| Formula | Space group | Method | Result |
|---|---|---|---|
| ordered Si0.5Ge2.5N4 | Pm | GGA-PBE | average bond length from Si to its 4 closest atoms 1.774 Å; average bond length from Ge to its 4 closest atoms 1.852 Å |
| thortveitite-type In2Si2O7 | - | GGA-PBE | average bond length from Si to its 4 closest atoms 1.643 Å |